First-principles data

Q: What does DFT-r2SCAN give for half-Heusler MgPtSb?
A: The plasma frequency is 6.35 eV, the rms Fermi velocity is 8.94 ×10⁵ m/s and the resistivity times mean free path is 11.4 ×10⁻¹⁶ Ω m².

Q: What does r²SCAN+rVV10 give for SrGa2Te4 (Cccm)?
A: The mean electron effective mass is 0.24 electron masses.

Q: What does DFT-r2SCAN give for La2Ir4Ga3Sn (P-4m2)?
A: The permittivity at 633 nm (ε1) is -0.87 and the permittivity at 633 nm (ε2) is 21.

Q: What does r²SCAN+U give for RbAgNiF6 (P312)?
A: The energy above hull is 71 meV/atom and the density is 3.88 g/cm³.